Simulation summary

We ran HSE06 on r2SCAN+rVV10 geometries on vacancy-compensated antipolar Pbca-ZrO<sub>2</sub> (12.5 cation% Al, 6.25 cation% Ge, 3.12% of O sites vacant) (stress-free, one quasi-random Zr26Al4Ge2O62 cell) (remark: not checked against measurements) and found that its calculated band gap (counting any defect levels) is 5.0 eV. When rock salt AlN with Zn on 4.17% of the cation sites and V on 2.08% of the cation sites (stress-free, one quasi-random Al45Zn2VN48 cell) is calculated with LDA (remark: the same calculation in HSE06 missed its lab check), the calculated band gap (counting any defect levels) is 0.4 eV. We ran r²SCAN on vacancy-compensated Ga-doped Pca2₁ ZrO<sub>2</sub>, Ga on 6.25% of cation sites and vacancies on 1.56% of O sites ((001) film at -2% biaxial strain, one quasi-random Zr30Ga2O63 cell) (remark: not checked against measurements) and found that its calculated band gap (counting any defect levels) is 4.1 eV. When polar orthorhombic (Pca21) HfO2 with Ta on 12.5% of the cation sites and N on 6.25% of the anion sites (stress-free, one quasi-random Hf28Ta4O60N4 cell, lowest unconstrained path found for polarization reversal in 32 formula units) is calculated with HSE06 on r2SCAN+rVV10 geometries, the calculated band gap (at the transition state) is 4.5 eV. We ran HSE06 on r2SCAN+rVV10 geometries on wurtzite-type GaN with scandium substituted on 33.3% of the cation sites ((0001) film at 0% biaxial strain, one quasi-random Ga32Sc16N48 cell, uniform polarization reversal through the layered hexagonal structure) and found that its calculated band gap (at the transition state) is 3.2 eV. When antipolar HfO<sub>2</sub>, orthorhombic, SG 61 (Pbca) (clamped to the polar phase's (101) plane at -2% biaxial strain, in its own lowest orientation) is calculated with r²SCAN (remark: not checked against measurements), the calculated band gap is 4.9 eV. When Y-substituted Al<sub>0.75</sub>Sc<sub>0.25</sub>N in the rocksalt structure (Y cation-site fraction 8.33%) (stress-free, one quasi-random Al32Sc12Y4N48 cell) is calculated with r2SCAN+rVV10 (remark: the same calculation in HSE06 missed its lab check), the calculated band gap (counting any defect levels) is 1.6 eV. When P42/nmc tetragonal Hf<sub>0.5</sub>Zr<sub>0.5</sub>O<sub>2</sub>:(Al,F), Al on 3.12% of cation sites, F on 1.56% of anion sites (stress-free, one quasi-random Zr16Hf15AlO63F cell) is calculated with HSE06 on r2SCAN+rVV10 geometries (remark: not checked against measurements), the calculated band gap (counting any defect levels) is 5.9 eV. We ran DD-PBE0 on r2SCAN+rVV10 geometries on anatase TiO2 with 3 Sn for Ti in 8 formula units (one quasi-random cell, stress-free, space group P2) (remark: not checked against measurements) and found that its calculated band gap is 4.1 eV. We ran HSE06 on r2SCAN+rVV10 geometries on wurtzite-type GaN with zinc substituted on 8.33% and zirconium on 8.33% of the cation sites (stress-free, one quasi-random Ga40Zn4Zr4N48 cell) (remark: this method missed its lab check) and found that its calculated band gap (counting any defect levels) is 2.9 eV. We ran PBEsol on vacancy-compensated Tm-doped Pca2₁ ZrO<sub>2</sub>, Tm on 12.5% of cation sites and vacancies on 3.12% of O sites (stress-free, one quasi-random Zr28Tm4O62 cell) (remark: not checked against measurements; 4f levels left out) and found that its calculated band gap (counting any defect levels) is 3.6 eV. We ran HSE06 on r2SCAN+rVV10 geometries on defective TiO<sub>2</sub> (structure type α-PbO<sub>2</sub>) with 1 O missing and 1 Ti substituted by Zn in 8 f.u. (lowest arrangement found, stress-free, space group P1) (remark: not checked against measurements; the α-PbO2-type cell's phonons weren't tested) and found that its calculated band gap is 4.2 eV.